compound  symmetry  functional  remark  mixing enthalpy with respect to Amm2 ZrI2Cl and Amm2 ZrI2Br [meV/atom]
Zr2I4BrCl  #6  r2SCAN+D3(BJ)  -  0.197
Zr4I8Br3Cl  #8  r2SCAN+D3(BJ)  -  0.123
Zr4I8BrCl3  Cm  MACE-MPA-0 (machine-learned potential)  doubtful: it includes the strain energy of another functional's geometry  -0.277